{"compound": "low-density a-InGaZnO4 (ρ = 5.24 g/cm³)", "system": "O atom (bonded to 3 In and 1 Zn; 3.27 Å from the defect) at an O vacancy holding one H (charge -1; as H on metal; the missing O was bonded to 2 In and 1 Ga; nearest metals Ga at 1.8 Å, In at 2.2 Å, In at 2.5 Å, Ga at 3.2 Å and In at 3.5 Å)", "method": "r2SCAN meta-GGA", "remark": "such values missed their lab check; a learned potential made the glass; metals trap two of the electrons, and in HSE06 such forms are almost never as stable as charge +1; includes a lasting rearrangement of the glass", "¹⁷O quadrupole coupling constant (C_Q) [MHz]": -0.82, "η (EFG)": 0.28}
{"compound": "lanthanum-doped TiO2 anatase (2 La in place of titanium and 1 vacant oxygen site in 12 formula units)", "system": "lowest-energy configuration found, zero stress, space group P1", "method": "HSE06 on r2SCAN+rVV10 geometries", "remark": "not checked against measurements; the anatase cell is partly reconstructed", "computed band gap [eV]": 4.6}
{"compound": "polar o-Hf0.5Zr0.5O2 with 6.25% of the cations replaced by Ca and 3.12% of the O sites left vacant as compensation", "system": "all stresses relaxed to zero, one SQS model Hf15Zr15Ca2O62, homogeneous (not domain-wall) switching with polar and spacer layers swapped", "method": "DFT (PBEsol)", "remark": "the same calculation in r2SCAN+rVV10 missed its lab check; real films switch at far lower fields", "E_c (intrinsic, max. path slope, forward) [MV/cm]": 7.6, "intrinsic coercive field for backward switching, from the steepest slope of the energy path [MV/cm]": 3.4}
{"compound": "clean TiN(100) vs. a-SiO2 with 4.1 OH/nm²", "system": "initial uptake of bis(cyclopentadienyl)dihydridomolybdenum after the inhibitor aniline (100 Pa; a layer with a one-molecule gap in each cell wherever it stays), under 10 Pa of precursor", "method": "transition-state theory on optB88-vdW//r2SCAN+rVV10 (no better than guessing on published processes)", "remark": "r2SCAN+rVV10 missed its lab check on sticking probabilities; first steps on ideal surfaces, not a film's selectivity; one patch of a glass that a learned potential made; the limits are for a further step that takes 1 s or no time; the slab has a lower form; this approach missed its lab check on selectivity; uptake on SiO2 may be too high; uptake on TiN(100) is rough", "lower-bound log₁₀ uptake-rate ratio, TiN(100)/SiO2, at 150 °C": -39.3, "lower-bound log₁₀ uptake-rate ratio, TiN(100)/SiO2, at 250 °C": -31.5, "upper limit of log10 of the uptake rate on TiN(100) over that on SiO2 at 150 °C": -36.3, "upper limit of log10 of the uptake rate on TiN(100) over that on SiO2 at 250 °C": -29.5}
{"compound": "reaction CHF2OCH3(g) + e⁻ → CH3OCF2⁺(g) + H(g) + 2e⁻", "system": "parent molecule: difluoromethyl methyl ether", "method": "PBE0-D3(BJ)//ωB97X-D3(BJ)", "thermodynamic threshold energy at 0 K [eV]": 11.46}
{"compound": "0.5 ML O(3-fold hollow)/Mo(110)-(2×1)", "system": "F atom (bonded to Si, and to Mo of the surface) of intact adsorbed SiF4, areal coverage of 0.89 per square nanometer", "method": "PBEsol ΔSCF on r2SCAN+rVV10 geometries", "remark": "not checked against measurements; partly dissociated, with a bond stretched by over 18%; at best metastable, as a reacted form is lower", "chemical shift of the fluorine 1s binding energy relative to fluorine bonded to silicon in SiF4 vapour, corrected by adding the work function of the adsorbate-free surface [eV]": -4.80}
{"compound": "Cu_3/TiC(100) (clean surface)", "system": "lowest total energy among the structures sampled, no cluster-surface reaction", "method": "RPBE", "remark": "the same calculation in r2SCAN+rVV10 missed its lab check", "island binding energy per atom with respect to well-separated adatoms (> 0 if bound) [eV]": 0.52, "E_detach (one atom to an isolated adatom) [eV]": 0.96, "excess energy per atom relative to the bulk metal [eV]": 0.72, "per-atom atomization energy of the supported cluster, to free atoms and the bare surface [eV]": 2.32}
{"compound": "aqueous conversion of [Si(C2H2O3)(OH)2(H2O)] (trigonal bipyramidal, singlet, ligand bound by 1 alcohol O and 1 carboxyl O) to [Si(C2H3O3)(OH)3] (tetrahedral, singlet, ligand bound by 1 alcohol O, protonated at carboxyl O)", "system": "balanced by liquid water; ligand, in any protonation state: glycolate", "method": "PBE0-D3(BJ)/SMD//B3LYP-D4 with no outer waters", "remark": "not checked against measurements", "standard-state Gibbs free energy change (25 °C) [kJ/mol]": -13.3}
{"compound": "bare C54-TiSi2(001)", "system": "C atom (bonded to O and 2 C, and to Si of the surface) of intact adsorbed acetone, coverage 0.64 per nm²", "method": "PBEsol ΔSCF on r2SCAN+rVV10 geometries", "remark": "its lab check passed, but had no case like this; the thin slab distorts; the surface is metastable, as it has a lower form", "C 1s core-level binding energy (CLBE, Fermi-level reference, aligned to one measured peak) [eV]": 285.82}
{"compound": "amorphous gallium zinc oxide (2:1 Ga:Zn) with one O replaced by N", "system": "3-fold O site, pre-defect bonds to Ga of 1.86/1.92/2.02 Å", "method": "HISS", "remark": "a learned potential made the glass; not checked against measurements, and a related check on crystals missed; one site in one model; includes a lasting rearrangement of the glass", "transition level (+/-) below E_c [eV]": 1.92, "transition level (+/-) above E_v [eV]": 1.78}
{"compound": "methyl-terminated amorphous SiO2 with residual OH (2.8 Si-CH3 and 1.4 OH per nm²), a model of SiOCH", "system": "tricarbonyl(trimethylenemethane)ruthenium adsorbed on a full inhibitor layer of (dimethylamino)trimethylsilane (bound by SiMe3(NMe2) + H* → SiC3H9* + C2H7N; 0.7 per nm²), simulation cell cross-section 1.45 nm²", "method": "transition-state theory on r2SCAN+rVV10", "remark": "not checked against measurements; one patch of a glass that a learned potential made; the slab may have a lower form; with estimated vibrations", "log10 of the rate constant for non-dissociative desorption in s⁻¹ at 150 °C": 12.4}
{"compound": "zinc-blende BN", "system": "substitutional Be impurity at the B site (BeB), defect charge -1, concentration 1e20 cm⁻³, carrier-phonon scattering not included", "method": "PBEsol (partly with r2SCAN force constants) + T-matrix and Boltzmann transport", "remark": "the same calculation in r2SCAN missed its lab check on dopants that give free carriers; the defect's scattering is probably a little low", "lattice thermal conductivity κ_L at room temperature including only the force-constant perturbation of the defect [W/m·K]": 724}